At the DFT (r2SCAN) level, the (010) surface of Ti5Ir intermetallic [Cmmm] shows an E_vac − EF of 4.4 eV.
According to DFT (r2SCAN), the (101) surface of yttrium indium silicide Y6InSi2 [Immm] has an E_vac − EF of 3.7 eV.
At the r²SCAN+rVV10 level, the (011) surface of hafnium aluminum nitride Hf3AlN [Cmcm] shows an E_vac − EF of 3.8 eV.
According to DFT (r2SCAN), the (01-11) surface of Mo7Cr [R-3m] has an E_vac − EF of 4.0 eV.
At the DFT (PBEsol) level, the (11-22) surface of CaAcIn intermetallic [P63/mmc] shows an E_vac − EF of 2.9 eV.
According to r²SCAN+rVV10, the (201) surface of KIn2Bi3 intermetallic [P-421m] has an E_vac − EF of 3.4 eV.
According to DFT (r2SCAN), the (112) surface of hafnium copper germanide HfCuGe [Pnma] has an E_vac − EF of 4.4 eV.
According to r²SCAN+rVV10, the (111) surface of Zr8ON2 [C2/m] has an E_vac − EF of 3.3 eV.
According to DFT (r2SCAN), the (010) surface of manganese aluminum boride Mn2Al2B [Cmcm] has an E_vac − EF of 4.0 eV.
At the DFT (r2SCAN) level, the (021) surface of HoNiGa2 [Cmcm] (no spin) shows an E_vac − EF of 3.6 eV.
At the DFT (r2SCAN) level, the (130) surface of calcium gold silicide CaAu2Si [P21/c] shows an E_vac − EF of 3.5 eV.
At the DFT (r2SCAN) level, the (10-12) surface of Mn2Fe3Ge [P63/mmc] shows an E_vac − EF of 3.9 eV.
According to DFT-LDA, the (110) surface of Y8C3O2 [C2/m] has an E_vac − EF of 3.1 eV.
According to r²SCAN+rVV10, the (11-23) surface of NiAs-type CoSb [P63/mmc] has an E_vac − EF of 4.6 eV.
At the DFT (r2SCAN) level, the (110) surface of PrGa2Al2 intermetallic [I4/mmm] shows an E_vac − EF of 3.9 eV.
According to DFT (r2SCAN), the (331) surface of L21 Co2HfAl has an E_vac − EF of 3.9 eV.
At the DFT (PBEsol) level, the (011) surface of La3Ru8B6 [Fmmm] shows an E_vac − EF of 3.7 eV.
According to DFT (r2SCAN), the (103) surface of Sc5Pd3 intermetallic [P4/mmm] has an E_vac − EF of 3.6 eV.
At the DFT (r2SCAN) level, the (01-12) surface of HgCd3Pb2 intermetallic [R-3m] shows an E_vac − EF of 4.0 eV.
At the DFT (r2SCAN) level, the (110) surface of Heusler Co2TiSn shows an E_vac − EF of 4.5 eV.
At the DFT (r2SCAN) level, the (110) surface of LuZrCN [P4/mmm] shows an E_vac − EF of 3.5 eV.
According to DFT (r2SCAN), the (010) surface of TiAsTe [Immm] has an E_vac − EF of 5.0 eV.
According to DFT (r2SCAN), the (210) surface of manganese cobalt silicide Mn3CoSi [P213] has an E_vac − EF of 4.2 eV.
At the DFT (r2SCAN) level, the (31-1) surface of Ta6Nb3Ru [P21/m] shows an E_vac − EF of 4.7 eV.
At the DFT (r2SCAN) level, the (010) surface of Sc6Co5 intermetallic [Immm] shows an E_vac − EF of 3.1 eV.
As measured, Sb (R-3m) has a work function of 4.55 eV (polycrystal, preferred literature value). According to DFT (r2SCAN), the (01-12) surface of rhombohedral Sb has an E_vac − EF of 4.2 eV.
According to DFT (r2SCAN), the (112) surface of barium calcium aluminum silicide BaCa2Al2Si2 [Immm] has an E_vac − EF of 3.4 eV.
According to DFT (PBEsol), the (10-13) surface of Hf2SnN MAX phase [P63/mmc] has an E_vac − EF of 4.0 eV.
According to DFT (r2SCAN), the (123) surface of Nb6Mo5Os [Immm] has an E_vac − EF of 4.5 eV.
According to DFT (r2SCAN), the (010) surface of Hf3BN2 [Immm] has an E_vac − EF of 3.1 eV.
At the DFT (r2SCAN) level, the (0001) surface of BaAgBi intermetallic [P63/mmc] shows an E_vac − EF of 1.3 eV.
According to DFT (r2SCAN), the (013) surface of Ti3Nb2Mo intermetallic [P21/m] has an E_vac − EF of 4.5 eV.